Calculated properties

[r²SCAN with spin–orbit coupling] BaLu2O4 (Fd-3m, no. 227), positive charge carriers (holes): S (900 K, doping 1e+18 cm⁻³) = 830 μV/K, S (900 K, doping 1e+19 cm⁻³) = 632 μV/K, S (900 K, doping 1e+20 cm⁻³) = 433 μV/K, S (900 K, doping 1e+21 cm⁻³) = 234 μV/K
[r²SCAN with spin–orbit coupling] BiGaO2S (P4mm, no. 99), positive charge carriers (holes): S (900 K, doping 1e+18 cm⁻³) = 813 μV/K, S (900 K, doping 1e+19 cm⁻³) = 615 μV/K, S (900 K, doping 1e+20 cm⁻³) = 418 μV/K, S (900 K, doping 1e+21 cm⁻³) = 231 μV/K
[HSE06 with spin–orbit coupling] Sr4ZnRe2O12 (R-3m, no. 166), CB electrons: S (900 K, doping 1e+18 cm⁻³) = -814 μV/K, S (900 K, doping 1e+19 cm⁻³) = -616 μV/K, S (900 K, doping 1e+20 cm⁻³) = -417 μV/K, S (900 K, doping 1e+21 cm⁻³) = -218 μV/K
[r²SCAN with spin–orbit coupling] Ag2P2O5F2 (C2/c), holes (remark: The holes are so heavy that they may hop rather than move in bands, which the calculation assumes): S (900 K, doping 1e+18 cm⁻³) = 837 μV/K, S (900 K, doping 1e+19 cm⁻³) = 639 μV/K, S (900 K, doping 1e+20 cm⁻³) = 440 μV/K, S (900 K, doping 1e+21 cm⁻³) = 242 μV/K
[r²SCAN with spin–orbit coupling] Y2ZnS4 thiospinel, CB electrons: S (900 K, doping 1e+18 cm⁻³) = -470 μV/K, S (900 K, doping 1e+19 cm⁻³) = -280 μV/K, S (900 K, doping 1e+20 cm⁻³) = -115 μV/K
[HSE06 with spin–orbit coupling] YRh3Si2 (P6/mmm, no. 191), positive charge carriers (holes): S (900 K, doping 1e+18 cm⁻³) = -6 μV/K, S (900 K, doping 1e+19 cm⁻³) = -6 μV/K, S (900 K, doping 1e+20 cm⁻³) = -6 μV/K, S (900 K, doping 1e+21 cm⁻³) = -4 μV/K
[HSE06 with spin–orbit coupling] Ca2GaNbO6 (C2/m), electrons: S (900 K, doping 1e+18 cm⁻³) = -785 μV/K, S (900 K, doping 1e+19 cm⁻³) = -587 μV/K, S (900 K, doping 1e+20 cm⁻³) = -391 μV/K, S (900 K, doping 1e+21 cm⁻³) = -209 μV/K
[r²SCAN with spin–orbit coupling] Ag2CdSnS4 (I-42m, no. 121), positive charge carriers (holes) (remark: The undoped crystal's own electrons and holes change the coefficient by 10 μV/K or more up to 10¹⁸ per cm³ at 600 K and up to 10¹⁹ at 900 K, and the second set's often at heavier doping and lower temperature too. Those values, of which some even have their sign reversed, hang on the gap, and on giving electrons and holes the same relaxation time. r2SCAN usually makes a gap too narrow. HSE06 gives these bands a gap of 1.31 eV): S (900 K, doping 1e+18 cm⁻³) = -107 μV/K, S (900 K, doping 1e+19 cm⁻³) = 485 μV/K, S (900 K, doping 1e+20 cm⁻³) = 353 μV/K, S (900 K, doping 1e+21 cm⁻³) = 177 μV/K
[r²SCAN with spin–orbit coupling] CsMgH3 (R-3m), electrons: S (900 K, doping 1e+18 cm⁻³) = -519 μV/K, S (900 K, doping 1e+19 cm⁻³) = -322 μV/K, S (900 K, doping 1e+20 cm⁻³) = -143 μV/K
[HSE06 with spin–orbit coupling] KScS2 (R-3m, no. 166), positive charge carriers (holes): S (900 K, doping 1e+18 cm⁻³) = 687 μV/K, S (900 K, doping 1e+19 cm⁻³) = 489 μV/K, S (900 K, doping 1e+20 cm⁻³) = 294 μV/K, S (900 K, doping 1e+21 cm⁻³) = 115 μV/K
[r²SCAN with spin–orbit coupling] CuGa3As2Te2 (P-4m2), electrons (remark: The undoped crystal's own electrons and holes change the coefficient by 10 μV/K or more up to 10¹⁸ per cm³ at 600 K and up to 10¹⁹ at 900 K, and the second set's often at heavier doping and lower temperature too. Those values hang on the gap, and on giving electrons and holes the same relaxation time. r2SCAN usually makes a gap too narrow. HSE06 gives these bands a gap of 0.80 eV): S (900 K, doping 1e+18 cm⁻³) = -193 μV/K, S (900 K, doping 1e+19 cm⁻³) = -260 μV/K, S (900 K, doping 1e+20 cm⁻³) = -160 μV/K
[HSE06 with spin–orbit coupling] Ba2ZnBi2 (Ibam, no. 72), positive charge carriers (holes): S (900 K, doping 1e+18 cm⁻³) = 27 μV/K, S (900 K, doping 1e+19 cm⁻³) = 32 μV/K, S (900 K, doping 1e+20 cm⁻³) = 73 μV/K, S (900 K, doping 1e+21 cm⁻³) = 52 μV/K
[HSE06 with spin–orbit coupling] In2S3 (Cmc21), electrons: S (900 K, doping 1e+18 cm⁻³) = -424 μV/K, S (900 K, doping 1e+19 cm⁻³) = -232 μV/K, S (900 K, doping 1e+20 cm⁻³) = -81 μV/K
[HSE06 with spin–orbit coupling] Ba2SrCaSe4 (P2/m), electrons: S (900 K, doping 1e+18 cm⁻³) = -635 μV/K, S (900 K, doping 1e+19 cm⁻³) = -437 μV/K, S (900 K, doping 1e+20 cm⁻³) = -245 μV/K, S (900 K, doping 1e+21 cm⁻³) = -90 μV/K
[r²SCAN with spin–orbit coupling] ScInSnF6 (P3m1, no. 156), positive charge carriers (holes) (remark: The holes are so heavy that they may hop rather than move in bands, which the calculation assumes): S (900 K, doping 1e+18 cm⁻³) = 810 μV/K, S (900 K, doping 1e+19 cm⁻³) = 611 μV/K, S (900 K, doping 1e+20 cm⁻³) = 412 μV/K, S (900 K, doping 1e+21 cm⁻³) = 210 μV/K
[HSE06 with spin–orbit coupling] AlF3 (aluminum fluoride) (Im-3, no. 204), CB electrons: S (900 K, doping 1e+18 cm⁻³) = -559 μV/K, S (900 K, doping 1e+19 cm⁻³) = -362 μV/K, S (900 K, doping 1e+20 cm⁻³) = -176 μV/K
[r²SCAN with spin–orbit coupling] CuBe2GaTe4 (I-42m), electrons (remark: The undoped crystal's own electrons and holes change the coefficient by 10 μV/K or more up to 10¹⁸ per cm³ at 900 K, and the second set's often at heavier doping and lower temperature too. Those values hang on the gap, and on giving electrons and holes the same relaxation time. r2SCAN usually makes a gap too narrow. HSE06 gives these bands a gap of 1.37 eV): S (900 K, doping 1e+18 cm⁻³) = -493 μV/K, S (900 K, doping 1e+19 cm⁻³) = -328 μV/K, S (900 K, doping 1e+20 cm⁻³) = -160 μV/K
[HSE06 with spin–orbit coupling] weberite-type Ag2Te2O7, positive charge carriers (holes) (remark: The holes are so heavy that they may hop rather than move in bands, which the calculation assumes): S (900 K, doping 1e+18 cm⁻³) = -344 μV/K, S (900 K, doping 1e+19 cm⁻³) = -263 μV/K, S (900 K, doping 1e+20 cm⁻³) = 365 μV/K, S (900 K, doping 1e+21 cm⁻³) = 241 μV/K
[r²SCAN with spin–orbit coupling] β-thulium disilicate, CB electrons: S (900 K, doping 1e+18 cm⁻³) = -548 μV/K, S (900 K, doping 1e+19 cm⁻³) = -351 μV/K, S (900 K, doping 1e+20 cm⁻³) = -167 μV/K
[r²SCAN with spin–orbit coupling] Zn4O3S (I-42m, no. 121), CB electrons: S (900 K, doping 1e+18 cm⁻³) = -426 μV/K, S (900 K, doping 1e+19 cm⁻³) = -236 μV/K, S (900 K, doping 1e+20 cm⁻³) = -88 μV/K
[HSE06 with spin–orbit coupling] Na2AuBi (Cmcm, no. 63), CB electrons: S (900 K, doping 1e+18 cm⁻³) = -58 μV/K, S (900 K, doping 1e+19 cm⁻³) = -194 μV/K, S (900 K, doping 1e+20 cm⁻³) = -188 μV/K, S (900 K, doping 1e+21 cm⁻³) = -77 μV/K
[HSE06 with spin–orbit coupling] ordered Sr0.5Ca0.5HfO3 (Imm2, no. 44), CB electrons: S (900 K, doping 1e+18 cm⁻³) = -605 μV/K, S (900 K, doping 1e+19 cm⁻³) = -408 μV/K, S (900 K, doping 1e+20 cm⁻³) = -220 μV/K, S (900 K, doping 1e+21 cm⁻³) = -97 μV/K
[r²SCAN with spin–orbit coupling] Cd2Ge2As3P (C2), holes (remark: The undoped crystal's own electrons and holes change the coefficient by 10 μV/K or more up to 10¹⁸ per cm³ at 600 K and up to 10¹⁹ at 900 K, and the second set's often at heavier doping and lower temperature too. Those values hang on the gap, and on giving electrons and holes the same relaxation time. r2SCAN usually makes a gap too narrow. HSE06 gives these bands a gap of 0.83 eV): S (900 K, doping 1e+18 cm⁻³) = 19 μV/K, S (900 K, doping 1e+19 cm⁻³) = 390 μV/K, S (900 K, doping 1e+20 cm⁻³) = 241 μV/K, S (900 K, doping 1e+21 cm⁻³) = 111 μV/K
[HSE06 with spin–orbit coupling] Li2In2GeS6 (Cc), electrons: S (900 K, doping 1e+18 cm⁻³) = -536 μV/K, S (900 K, doping 1e+19 cm⁻³) = -339 μV/K, S (900 K, doping 1e+20 cm⁻³) = -159 μV/K
[r²SCAN with spin–orbit coupling] Mg(NO3)2·2H2O (P2_1/c, no. 14), CB electrons: S (900 K, doping 1e+18 cm⁻³) = -799 μV/K, S (900 K, doping 1e+19 cm⁻³) = -601 μV/K, S (900 K, doping 1e+20 cm⁻³) = -402 μV/K, S (900 K, doping 1e+21 cm⁻³) = -204 μV/K
[HSE06 with spin–orbit coupling] InB3O6 (C2, no. 5), CB electrons: S (900 K, doping 1e+18 cm⁻³) = -574 μV/K, S (900 K, doping 1e+19 cm⁻³) = -377 μV/K, S (900 K, doping 1e+20 cm⁻³) = -190 μV/K
[r²SCAN with spin–orbit coupling] SnICl (Pnma, no. 62), CB electrons: S (900 K, doping 1e+18 cm⁻³) = -675 μV/K, S (900 K, doping 1e+19 cm⁻³) = -477 μV/K, S (900 K, doping 1e+20 cm⁻³) = -283 μV/K, S (900 K, doping 1e+21 cm⁻³) = -114 μV/K
[HSE06 with spin–orbit coupling] Ba2Sr(AsO4)2 (R-3m, no. 166), positive charge carriers (holes): S (900 K, doping 1e+18 cm⁻³) = 840 μV/K, S (900 K, doping 1e+19 cm⁻³) = 642 μV/K, S (900 K, doping 1e+20 cm⁻³) = 443 μV/K, S (900 K, doping 1e+21 cm⁻³) = 247 μV/K
[HSE06 with spin–orbit coupling] SnV4O12 (C2, no. 5), CB electrons (remark: The electrons are so heavy that they may hop rather than move in bands, which the calculation assumes): S (900 K, doping 1e+18 cm⁻³) = -812 μV/K, S (900 K, doping 1e+19 cm⁻³) = -613 μV/K, S (900 K, doping 1e+20 cm⁻³) = -415 μV/K, S (900 K, doping 1e+21 cm⁻³) = -216 μV/K
[r²SCAN with spin–orbit coupling] Zr2ON2 (P1, no. 1), positive charge carriers (holes): S (900 K, doping 1e+18 cm⁻³) = 723 μV/K, S (900 K, doping 1e+19 cm⁻³) = 524 μV/K, S (900 K, doping 1e+20 cm⁻³) = 327 μV/K, S (900 K, doping 1e+21 cm⁻³) = 134 μV/K
[HSE06 with spin–orbit coupling] Ba3P4 (Fdd2, no. 43), positive charge carriers (holes): S (900 K, doping 1e+18 cm⁻³) = 602 μV/K, S (900 K, doping 1e+19 cm⁻³) = 516 μV/K, S (900 K, doping 1e+20 cm⁻³) = 324 μV/K, S (900 K, doping 1e+21 cm⁻³) = 153 μV/K
[r²SCAN with spin–orbit coupling] sodalite-type Cd4Al6O12Te, CB electrons: S (900 K, doping 1e+18 cm⁻³) = -503 μV/K, S (900 K, doping 1e+19 cm⁻³) = -307 μV/K, S (900 K, doping 1e+20 cm⁻³) = -132 μV/K